DFT results

| formula | symmetry | method | remark | highest phonon wavenumber at q = 0 (without LO–TO splitting) [cm^-1] |
|---|---|---|---|---|
| Ti₃Mg₂O₈ | P-1 | PBE0 | without LO-TO splitting | 810 |